Calculated properties

In6AsSb5 (space group Amm2), (0 1 0) face, thickness t = 8.9 Å by PBEsol → mean nearest-neighbour distance 2.850 Å, slab thickness between the outermost nuclei 6.215 Å, minimum distance between any two atoms 2.686 Å
Ba2GeP2 (space group P21/c) by r2SCAN+D3(BJ) → calculated maximum bandgap in the neighbourhood of the Fermi energy 0.685 eV, calculated electronic gap between occupied and empty levels 0.685 eV
ScSH (space group P-6m2) by HSE06 → calculated maximum bandgap in the neighbourhood of the Fermi energy 1.731 eV, calculated electronic gap between occupied and empty levels 1.731 eV
ZnSr4 (space group Pm-3m), Ga dopant on a Zn site, on 1 of 8 sublattice sites by r2SCAN → density of states N(E) averaged over approximately EF ± 0.4 eV 1.253 states/eV per atom
TaHfB4 (space group P6/mmm), (11-20) face, thickness t = 4.7 Å by rMS-RPBEl → density of states N(E) averaged over approximately EF ± 0.2 eV 0.398 states/eV per atom
CdAgKS2 (space group P2/c), neutral Cd interstitial, 30-atom host supercell by r2SCAN → displacement d_max of the most displaced host atom 1.140 Å
Ti2V4Pd3 (space group Fmm2) by r2SCAN+SOC (remark: doubtful: it includes the strain energy of another functional's geometry) → formation energy -0.15 eV atom⁻¹
SnGe3C2 (space group P3m1), (11-20) face, thickness t = 3.6 Å by r2SCAN → ionization energy 4.86 eV